{"compound": "Rb2K3RuO6", "space_group": "No. 12", "method": "r²SCAN shifted to the HSE06 gap", "refractive index at 589 nm (along b)": 1.48, "refractive index at 589 nm (at 13° from a)": 2.11, "refractive index at 589 nm (at 34° from c)": 2.42}
{"compound": "In2SnTe", "space_group": "No. 122", "method": "r²SCAN+rVV10", "bulk modulus [GPa]": 39}